[r²SCAN+rVV10] HfSSe-on-SnS2 heterobilayer at a fractional upper-layer shift of 5/6 of the long unit-cell diagonal from the AbC CaB registry, HfSSe ordered Se-Hf-S bottom to top, lateral sites named A, B, C from below, anions in upper case, cations in lower case, layers strained to a common in-plane lattice, AbC AbC at 1/3 (remark: not checked against measurements): ΔE relative to AbC AbC stacking = 51.18 meV per unit cell, interlayer gap Δz between the interfacial atomic planes = 3.493 Å, electrostatic potential difference (vacuum above minus vacuum below) = 6.9 mV
[optB86b-vdW] parallel bilayer of CdI2-type ZnCl2 on PtS2 in AbC BcA stacking, bottom-up stacking notation, uppercase anions, strained into a commensurate 1×1 cell (remark: not checked against measurements): ΔE relative to AbC AbC stacking = 1.47 meV per unit cell, interlayer gap Δz between the interfacial atomic planes = 3.068 Å, electrostatic potential difference (vacuum above minus vacuum below) = 139.5 mV, interlayer shear phonon frequency with the layers treated as rigid = 16.6 cm^-1, ω_LBM (rigid layers) = 33.2 cm^-1
[rev-vdW-DF2] a parallel bilayer of MgCl2 on HfS2 midway between AbC AbC and AbC BcA stacking, sites lettered from the bottom, anions in capitals, strained to a common lattice (remark: not checked against measurements): ΔE relative to AbC AbC stacking = 14.85 meV per unit cell, interlayer gap Δz between the interfacial atomic planes = 3.177 Å, electrostatic potential difference (vacuum above minus vacuum below) = 89.1 mV